DFT results

* diamond cubic silicon, C$_{\mathrm{Si}}$-Cl$_{\mathrm{i}}$, net magnetization 1 μB (q = 0), 0 μB (q = -1), metastable geometry for q = 0: DD-r2SCAN (remark: it has rearranged away from the named sites) transition level above valence band (0/-1) 1.01 eV, transition level below conduction band (0/-1) 0.14 eV
* Ga-Zn-O in the amorphous phase (Ga:Zn at. ratio 1:1), O atom (neighbours Ga at 1.80 Å (which has 4 O), Zn at 1.91 Å (4 O), Zn at 1.95 Å (5 O)), defect-free, melt-quenched sample 6, broadened by 1 eV, energy scale aligned to the experimental peak of ZnO: r2SCAN with half a core hole (remark: not checked against measurements; a learned potential made the glass) peak cross-section of the O K-edge absorption (1st of 3 peaks) 1.13 Mb, peak cross-section of the O K-edge absorption (2nd of 3 peaks) 0.87 Mb, peak cross-section of the O K-edge absorption (3rd of 3 peaks) 0.48 Mb
* Sn_2/TiC(100) (clean surface), putative global minimum, unreacted with the surface: PBEsol (remark: the same calculation in r2SCAN+rVV10 missed its lab check; the program warned about an electronic state) binding energy per atom against free atoms (positive if bound) 3.68 eV
* amorphous In-Ga-Zn oxide (In:Ga:Zn = 3:1:1), O atom (neighbours Ga at 1.92 Å (which has 3 O), Zn at 1.96 Å (4 O), In at 2.06 Å (5 O), In at 2.31 Å (5 O); 2.42 Å from the defect) at an O vacancy with one H 2.9 Å away (charge 0; as H on metal; the missing O was bonded to 2 In, 1 Ga and 1 Zn; the metals nearest to the vacant site are Ga at 1.6 Å, In at 2.2 Å, In at 2.3 Å, Zn at 2.4 Å and Ga at 3.2 Å): r²SCAN (remark: a learned potential made the glass; the structure isn't a minimum in HSE06; it may ionize in a larger cell; this form is never the stable one in HSE06) net s spin on the atom (in its PAW sphere) 0.007 electrons, net p spin on the atom (in its PAW sphere) 0.068 electrons
* In-Ga-O in the amorphous phase (In:Ga at. ratio 1:2), O atom (bonded to 1 In and 3 Ga; 3.75 Å from the defect) at an O vacancy (charge +2; the missing O was bonded to 1 In and 2 Ga; nearest metals Ga at 2.1 Å, In at 2.1 Å, Ga at 2.2 Å, Ga at 2.6 Å and Ga at 3.4 Å): LAK on r2SCAN geometries (remark: such values missed their lab check; a learned potential made the glass) quadrupole coupling C_Q of ¹⁷O -2.46 MHz
* Q³ α-cristobalite SiO$_2$(101) surface (4.9 SiOH nm⁻²), band of the O-H stretch of OH bonded to Si (one mode per cell) at the reacting site after the step O-H* + Hf(OiPr)4 → O-Hf(OiPr)3* + iPrOH, computational cell 1.6 nm² in area: PBEsol (remark: not checked against measurements; another conformer than in r2SCAN+rVV10; the product may have lower forms; rough, from few k-points) infrared intensity (per cell, summed over both in-plane directions) 360 km/mol
* gaseous TeCl(NMe2), name: chloro(dimethylamido)tellurium: ωB97M-V//ωB97X-D3(BJ) (remark: the ion is at best metastable) change in the cation's energy on relaxing from the neutral's geometry -0.44 eV
* H_i in a-In-Sn-O (In:Sn = 5:1), site average: r²SCAN (remark: a learned potential made the glass; not checked against measurements; leaves out levels buried in the valence band, so may be too shallow; some of its traps are shallow in r2SCAN, and may ionise in a larger cell) filled Kohn-Sham defect level relative to the conduction band minimum (charge -1, as a hydroxyl beside two trapped electrons) -0.19 eV
* amorphous Ga2O3, Ga atom (bonded to 4 O; 4.00 Å from the defect) at an O vacancy (charge 0; the missing O was bonded to 3 Ga; nearest metals Ga at 1.5 Å, Ga at 1.6 Å, Ga at 2.1 Å, Ga at 3.2 Å and Ga at 3.4 Å): r²SCAN (remark: not checked against measurements; a learned potential made the glass; with the core hole its sign may differ) initial-state Ga 1s binding-energy shift (relative to its element's mean in the defect-free film) -0.23 eV, initial-state Ga 1s binding-energy shift (relative to the same atom without the defect) -0.06 eV
* clean (101) face of TiO$_2$ in the anatase structure, Si atom (in ClH2Si; bonded to 2 H and Cl, and to O of the surface) of reacted SiH2Cl2 (split into ClH2Si (on O and Ti) and Cl (on Ti)), θ = 0.86 nm⁻²: r2SCAN ΔSCF on r2SCAN+rVV10 geometries (remark: not checked against measurements; other products may be lower) core-level Si 2p3/2 binding-energy shift (relative to Si bonded to 2 H and 2 Cl in gaseous SiH2Cl2) -1.60 eV, initial-state part of the Si 2p3/2 shift (relative to Si bonded to 2 H and 2 Cl in gaseous SiH2Cl2) -0.25 eV, final-state (screening) part of the Si 2p3/2 shift (relative to Si bonded to 2 H and 2 Cl in gaseous SiH2Cl2) -1.35 eV
* In-Zn-O in the amorphous phase (In:Zn at. ratio 1:3), Zn atom (bonded to 4 O; 3.37 Å from the defect) at interstitial H (charge -1; as H on metal; nearest metals Zn at 1.6 Å, Zn at 2.4 Å, Zn at 2.4 Å, Zn at 2.7 Å and Zn at 3.2 Å): r²SCAN (remark: not checked against measurements; a learned potential made the glass; usually not the lowest form at this charge; includes a lasting rearrangement of the glass; without the cell's charged background, about 0.2 eV higher per unit of positive charge; with the core hole its sign may differ) initial-state Zn 1s binding-energy shift (relative to its element's mean in the defect-free film) 0.18 eV, initial-state Zn 1s binding-energy shift (relative to the same atom without the defect) 0.11 eV
* reaction Al(C2H5)2(Cp)* → Al(C$_2$H$_5$)$_2$* + (Cp)* on Al/Ir-terminated IrAl(110): r2SCAN+rVV10//rev-vdW-DF2 (remark: the same calculation in rev-vdW-DF2 missed its lab check; an adsorbate's ring lies on the surface, and has nearly left its metal) activation barrier from the adsorbed reactant 1.04 eV
* RhSi (space group Pnma), Br trapped at a vacancy of Si, Br next to 6 Rh and 4 Si, including the vacancy's formation, Br taken from HBr with release of H2, removed Si referred to the pure element: PBEsol on rescaled r2SCAN geometries (remark: not checked against measurements) solution energy (without zero-point energy) 3.90 eV, solution energy (with zero-point energy from r2SCAN) 3.91 eV
* HfZrO4 (space group Pc), F on O's site next to Sc on Hf's site, an ordered alloy, in its lowest form at each charge: r²SCAN (remark: not checked against measurements) relaxation volume (charge -2, Fermi level at the valence band top) 6.4 Å³, relaxation volume (charge -2, Fermi level at the conduction band bottom) 2.2 Å³, slope of the formation energy with tensile biaxial strain in the (001) plane (charge -2, Fermi level at the valence band top) -40 meV/%, slope of the formation energy with tensile strain under uniaxial stress along [100] (charge -2, Fermi level at the valence band top) 47 meV/%
* COOH on C$_6$H$_6$-precovered Mo(321) (1.2 C$_6$H$_6$/nm²), slab area 1.67 × 10⁻¹⁴ cm² per cell: RPBE//rev-vdW-DF2 (remark: the same calculation in rev-vdW-DF2 missed its lab check on clean surfaces; the clean surface's cell may differ in width) change in adsorption energy from the clean surface (positive if weaker) 0.08 eV
* protonolysis reaction TaHCl$_4$(g) + H$_2$(g) → TaH$_2$Cl$_3$(g) + HCl(g): transition-state theory with Eckart tunneling on PBE0-D3(BJ)//ωB97X-D3(BJ) (remark: the same calculation in ωB97M-V missed its lab check on rates) log10 of the rate constant in cm³ molecule⁻¹ s⁻¹ (100 °C, high-pressure limit) -29.9, log10 of the rate constant in cm³ molecule⁻¹ s⁻¹ (200 °C, high-pressure limit) -26.0, log10 of the rate constant in cm³ molecule⁻¹ s⁻¹ (300 °C, high-pressure limit) -23.5, log10 of the rate constant in cm³ molecule⁻¹ s⁻¹ (400 °C, high-pressure limit) -21.7
* H in place of one Ru atom 0.7 Å below the Ru(10-10) surface, H sits at the side of the vacancy, whose formation is included: RPBE on rescaled rev-vdW-DF2 geometries (remark: the same calculation in rev-vdW-DF2 missed its lab check on pure metals) substitution energy (H taken from gaseous ½ H2, Ru returned to solid Ru) 1.13 eV, segregation energy (from the like site 4.6 Å deep, negative if this site is favored) -1.33 eV
* the reaction WO2Cl2(g) + 3/2 N2H4(g) → W(s) + 3/2 N2(g) + 2 HCl(g) + 2 H2O(g): r2SCAN+rVV10//rev-vdW-DF2 (remark: this method missed its lab check, putting depositions too far uphill) electronic reaction energy 0.46 eV, reaction free energy with each gas at 1 bar (200 °C) -1.82 eV, reaction free energy with each gas at 1 bar (300 °C) -2.22 eV, reaction free energy with each gas at 1 bar (400 °C) -2.62 eV
* reaction NiCp2* → Ni(Cp)* + (Cp)* on Ni/Si-terminated NiSi(111) precovered with 5.2 CH3 per nm², slab area 1.54 × 10⁻¹⁴ cm² per cell: RPBE//rev-vdW-DF2 (remark: a lower path, on which other bonds change too, may exist; DFT didn't follow the whole path; the saddle is mainly another motion than the bond's breaking) energy of the transition state relative to the gas-phase reactant 3.88 eV
* CF2 adsorbed on bare RuO2(110), coverage 0.85 per nm², intact: vdW-DF2 shortest bond from adsorbate C to surface O 1.37 Å
* bixbyite In2O3 (space group Ia-3), Mg on In's site next to Mg on In's site, charge -1, spin 1/2, on the In site with 6 O at a mean 2.18 Å and the In site with 6 O at a mean 2.19 Å, about C1 symmetry, nucleus: O with 1 Mg at 2.10 Å and 3 In at 2.17 to 2.24 Å, 2.62 Å from the atom with the most spin: PBEsol on HSE06 geometries (remark: this charge is never the stable one) isotropic ¹⁷O hyperfine coupling a -13.0 MHz, axial ¹⁷O hyperfine coupling b (A∥ = a + 2b) -25.0 MHz, quadrupole coupling eQVzz/h of ¹⁷O 1.88 MHz, net spin on the atom (in its Voronoi cell) 0.160 electrons
* reaction Al(C2H5)* + H* → Al* + C2H6* on Al-terminated D023-ZrAl3(110): r2SCAN+rVV10//rev-vdW-DF2 (remark: this method puts whole depositions too far uphill) reaction energy (each species adsorbed separately) 0.04 eV
* reaction Ni(tmeda)Cl2* → NiCl2* + tmeda* on Al-terminated NiAl(100), tmeda: tetramethylethylenediamine: optB88-vdW//rev-vdW-DF2 (remark: the same calculation in rev-vdW-DF2 missed its lab check; the barrier may be far too high, as the path may not begin at the reactant's lowest pose; it probably has a faster way to split; only an estimate, as no saddle converged) activation barrier from the adsorbed reactant 1.12 eV, energy of the transition state relative to the gas-phase reactant -4.20 eV
* β-Si$_3$N$_4$(0001) with NH$_2$ and NH coverages of 6.0 and 6.0 nm⁻², band of the Si-N stretch of NH2 bonded to Si (3 modes per cell) at the reacting site before the step N-H* + Si(nPr)(OMe)3 → N-Si(nPr)(OMe)2* + MeOH, computational cell 1.5 nm² in area: PBEsol (remark: not checked against measurements; rough, from few k-points) infrared intensity (per cell, summed over both in-plane directions) 320 km/mol
* a-In–Ga–Zn–O with cation ratio In:Ga:Zn = 2:1:3, Zn atom (bonded to 4 O at 1.92 to 2.09 Å), sample 7, generated by quenching, no defect introduced: LAK on r2SCAN geometries (remark: such values missed their lab check; a learned potential made the glass) quadrupole coupling C_Q of ⁶⁷Zn 38.8 MHz
* Si DB (back bonds: 2 Si, 1 O) + H near the HfSiO$_4$/Si(001) interface, 0.7 Å deep in Si, interface 1, top HfSiO$_4$/Si(001) interface: HISS (remark: one site in one model; a lower structure may be missing; the same calculation in HSE06 missed its lab check) binding energy (positive if bound) relative to a free H atom (charge 0 before and after) 3.62 eV, binding energy (positive if bound) relative to a free H atom (Fermi level at the VBM of Si) 3.12 eV, binding energy (positive if bound) relative to a free H atom (Fermi level at mid-gap of Si) 3.62 eV, binding energy (positive if bound) relative to a free H atom (Fermi level at the CBM of Si) 3.61 eV
* Cu-Al compound Cu$_2$Al$_3$ (space group P-3m1, trigonal), rearranged defect that replaces one Cu with Cl: r²SCAN distance from the Cl defect atom to the nearest Cu site of the perfect lattice 1.35 Å
* F on O's site in amorphous In-Ga oxide (In:Ga = 3:1), at an O site originally bonded to Ga at 1.89 Å, Ga at 1.98 Å, In at 2.15 Å, In at 2.45 Å, Fermi level at the conduction band minimum, against ½F2 and ½O2: HSE06 (remark: a learned potential made the glass; not checked against measurements; one site in one model; includes a lasting rearrangement of the glass) formation energy (charge +1) -1.17 eV
* decomposition of SiCl$_4$* to SiCl$_3$* + Cl* over silicon-terminated Mo$_3$Si(110) with preadsorbed nitrogen (11.8 atoms/nm²), slab area 1.35 × 10⁻¹⁴ cm² per cell: harmonic transition-state theory on r2SCAN+rVV10//rev-vdW-DF2 (remark: the same calculation in rev-vdW-DF2 missed its lab check on clean surfaces' barriers; the layer has a lower arrangement that the search missed; the surface itself rearranges; counts from the reactant's rearranged layer; may include a further rebuilding of the surface) log10 of the reaction probability per collision from the gas (300 °C, if the layer doesn't block it) -2.6
* carbon (space group Fd-3m, cubic), Sn$_{\mathrm{C}}$-C$_{\mathrm{i}}$, charge +1, Cs symmetry, local vibrational mode: the highest of 4 found about its light atoms: RPBE at r2SCAN's lattice (remark: the defect has a further local mode, which wasn't calculated) harmonic wavenumber 1919 cm-1
* In-Zn-O in the amorphous phase (In:Zn at. ratio 5:1), O atom (neighbours Zn at 1.92 Å (which has 4 O), In at 2.05 Å (5 O), In at 2.12 Å (5 O); 2.47 Å from the defect) at an O vacancy (charge +2; the missing O was bonded to 3 In; nearest metals In at 2.2 Å, In at 2.4 Å, In at 2.7 Å, Zn at 2.9 Å and In at 3.4 Å), broadened by 1 eV, energy scale aligned to the experimental peak of ZnO: LAK with a full core hole on r2SCAN geometries (remark: not checked against measurements; a learned potential made the glass) peak cross-section of the O K-edge absorption (1st of 3 peaks) 0.81 Mb, peak cross-section of the O K-edge absorption (2nd of 3 peaks) 0.53 Mb, peak cross-section of the O K-edge absorption (3rd of 3 peaks) 0.52 Mb
* monoclinic hafnium dioxide (space group P2$_1$/c, monoclinic), La$_{\mathrm{Hf}}$-H$_{\mathrm{i}}$, charge +1, C1 symmetry, local vibrational mode: the 2nd highest of 2, a bend or wag of H across its bond to O: RPBE at r2SCAN's lattice harmonic wavenumber 833 cm-1